Simulation summary

1. orthorhombic TiGeO4 (Cmmm), (010)-oriented surface, d_slab = 6.4 Å: PBEsol ionization energy 7.89 eV
2. Ag4BrClI2 (I4mm), sheet, 2 layers: vdW-DF-C09 cleavage energy 0.38 J/m2
3. monoclinic ordered W0.5Mo0.5SSe (Cm), substitutional P on the S site (next to 1 Mo and 2 W), site fraction 1/12: r2SCAN+D3(BJ) lattice constant a 12.58 Å, lattice constant b 3.247 Å, lattice constant c 5.624 Å, mean distance from the doped site to its 3 nearest neighbours 2.419 Å, change in volume per atom -0.916 %
4. 1H-AlCaSi (P-6m2), (11-20)-oriented surface, d_slab = 8.4 Å: r²SCAN (remark: doubtful: it includes the strain energy of another functional's geometry) surface energy 1.10 J/m2
5. tetragonal HfWO4 (P-42_1m): PBE density of states within about 0.4 eV of the Fermi level 0.369 states/eV per atom
6. rhombohedral Ga2CS (R3m), (11-20)-oriented surface, d_slab = 3.5 Å: HSE06@PBE computed smallest direct gap 2.673 eV
7. orthorhombic ordered Ta0.5Nb0.5As0.5P0.5 (Imm2), (010)-oriented surface, d_slab = 3.4 Å: PBE ionization energy 4.85 eV
8. beta-germanium nitride, neutral vacant Ge site, germanium-rich, 28 atoms/cell: PBE (remark: doubtful: it includes the strain energy of another functional's geometry) defect formation energy 8.64 eV
9. tetragonal Cd3S2Se (I-4m2), substitutional P on the Se site, site fraction 1/5: r²SCAN lattice constant a 4.182 Å, lattice constant c 18.05 Å, mean distance from the doped site to its 4 nearest neighbours 2.516 Å, change in volume per atom -0.742 %
10. tetragonal ordered PbS0.5Se0.5 (P4/nmm), (100)-oriented surface, d_slab = 8.6 Å: TPSS ionization energy 4.49 eV
11. monoclinic ordered BeAl1.5Ga0.5O4 (Pm), substitutional Cd on the Al site (site 2 of 3), site fraction 1/9: PET-OMat-S (machine-learned potential) substitution energy 6.94 eV
12. monoclinic Pb3Se2Te (P2_1/m): PBEsol lattice constant a 7.602 Å, lattice constant b 4.395 Å, lattice constant c 10.77 Å, density 8.372 g/cm³, mean distance to the nearest neighbour 3.083 Å, β of the conventional cell 90.04 °
13. SiS2 (Pa-3), (001) surface, 8.5 Å film: revPBE (remark: doubtful: the cells may differ in a second way, such as a distortion that only some of them made, so their differences needn't come from the stated change) surface energy -1.35 J/m2
14. rhombohedral AlGaO3 (R-3), (0001)-oriented surface, d_slab = 4.4 Å: PBEsol electron affinity 3.11 eV
15. trigonal BiSnCuAu (P3m1), substitutional In on the Sn site, site fraction 1/9: PBE density of states within about 0.4 eV of the Fermi level 0.386 states/eV per atom
16. K2NiF4-type RuBa2O4 (I4/mmm), (001)-oriented surface, d_slab = 20.0 Å: PBE density of states within about 0.2 eV of the Fermi level 0.653 states/eV per atom
17. monoclinic NiCoFe (P2/m): MACE-MPA-0 (machine-learned potential) (remark: without LO-TO splitting) top optical phonon 258 cm-1
18. monoclinic ordered In0.5Al0.25Ga0.25P (Cm): PBE0 (remark: doubtful: it includes the strain energy of another functional's geometry) energy of mixing from InGaP2 and InAlP2 in the Cm structure 0.741 meV/atom
19. trigonal Al2InBP4 (P3m1), (11-20)-oriented surface, d_slab = 3.8 Å: PET-MAD-S 1.6+D3(BJ) (machine-learned potential) surface energy 0.56 J/m2
20. tetragonal ordered Mg0.5Cd0.5O (P4/mmm): HSE06@PBE computed smallest direct gap 3.413 eV
21. 1T-titanium disulfide (P-3m1), neutral vacant Ti site, supercell of 27 atoms: optB86b-vdW (remark: doubtful: the cell, or its vacuum, may be too small for this result) density of states within about 0.4 eV of the Fermi level 0.130 states/eV per atom
22. rhombohedral BiSnSbTe4 (R3m): HSE06 (remark: doubtful: the step to a band edge, which was taken from another method's bands, may not hold here) computed smallest direct gap 0.479 eV
23. chalcopyrite In0.5Ga0.5P (I-42d), (110)-oriented surface, d_slab = 8.0 Å: PBEsol ionization energy 5.30 eV
24. hexagonal WV2C3 (P-62c), (10-10)-oriented surface, d_slab = 8.5 Å: PBEsol surface energy 3.17 J/m2
25. cubic cesium hexachlororhenate (Fm-3m): PBE computed widest gap near the Fermi level 1.212 eV, computed gap between filled and empty levels 1.212 eV
26. matlockite (PbFCl), (100)-oriented surface, d_slab = 6.1 Å: PBEsol electron affinity 3.00 eV
27. tetragonal NiFeO2 (P4/mmm): revPBE largest spin moment on one atom 3.573 μB
28. monoclinic GeSi2N4 (Pm): PBE computed widest gap near the Fermi level 3.521 eV, computed gap between filled and empty levels 3.521 eV
29. SnGe5Si2 (P3m1), P substituting for Sn, 1 in 4: PBE density of states within about 0.4 eV of the Fermi level 0.134 states/eV per atom
30. trigonal InGe14Si3 (P3), distant dopant pair: MACE-MPA-0 (machine-learned potential) (remark: doubtful: the cell, or its vacuum, may be too small for this result) interaction energy of the pair (negative for attraction) -0.193 eV
31. tetragonal SnRuSr2O6 (I4/m): PBEsol density of states within about 0.4 eV of the Fermi level 0.361 states/eV per atom, spin polarisation near the Fermi level -81.72 %, largest spin moment on one atom 1.050 μB
32. trigonal GeBrI (P3m1), atomically thin sheet, 1 monolayer: rev-vdW-DF2 computed band gap 2.32 eV